Computed values

Ru-substituting Ta at the [001] symmetric tilt Σ5 (310) grain boundary in CsCl-type RuAl (A = 0.84 nm² per solute) was studied in r2SCAN (remark: not checked against measurements), where its ΔE_seg for the lowest-energy segregation site, bulk RuAl substitutional reference (negative = attractive) equals -1.32 eV.